First-principles data

clinopyroxene MnGeO3(001) surface, 5.2 Å film by r²SCAN (remark: not the ground state) → magnetization M 1.00 μB/atom
Ge1 Mn2(001) surface (I4/mmm), 18.4 Å film by r²SCAN → magnetization M 1.63 μB/atom
D019 TiCo3(0001) surface (P63/mmc), 8.2 Å film by GGA-PBEsol → magnetization M 0.75 μB/atom
B2 NiMn (Pm-3m) by revTPSS → magnetization M 2.26 μB/atom
FePd2Zn, (110) film, about 8 Å thick, with In for the outermost Zn by r²SCAN → magnetization M 0.87 μB/atom
Cr1 Fe2 Nb2 Ru1 (C2/m) by SCAN+rVV10 (remark: doubtful) → magnetization M 0.40 μB/atom
Fe1 Ru3 Zn12 (Amm2) by HSE12s → magnetization M 0.32 μB/atom
F8 Fe2 Mn1(101) surface (I-42m), 8.7 Å film by WC (remark: not the ground state; doubtful: the result may owe much to the strain of another method's geometry) → magnetization M 1.35 μB/atom
Ag1 Co3 (Pmmn) by r²SCAN → magnetization M 1.43 μB/atom
Fe2 Hf1 Si2(010) surface (Pbcm), 6.9 Å film by r²SCAN (remark: doubtful) → magnetization M 0.29 μB/atom
Ce1 Rh2 Sn2(100) surface (P4/nmm), 8.8 Å film by GGA-PBEsol → magnetization M 0.01 μB/atom
F6 K1 Mn2 Rb1 (I-42m) by r²SCAN (remark: not the ground state) → magnetization M 1.00 μB/atom